Computed values

PBEsol (partly with r2SCAN force constants) + T-matrix and Boltzmann transport predicts that W on Ge's site in zinc-blende GeSi (F-43m) (ordered model, charge -2, no free-carrier scattering, 1e20 defects/cm³) (remark: the same calculation in r2SCAN missed its lab check on dopants that give free carriers; from a small supercell, whose images affect the defect strongly; the real, disordered material conducts heat much less well) has a relative reduction in κ_ph (300 K) of 65 % and an extra thermal resistivity at room temperature of 17 m K/kW. PBEsol (partly with r2SCAN force constants) + T-matrix and Boltzmann transport predicts that H_P in zinc-blende BP (F-43m) (charge +2, H relaxed off the site, no free-carrier scattering, 1e20 defects/cm³) (remark: the same calculation in r2SCAN missed its lab check on dopants that give free carriers; from a small supercell, whose images affect the defect strongly) has a relative reduction in κ_ph (300 K) of 74 % and an extra thermal resistivity at room temperature of 5.8 m K/kW.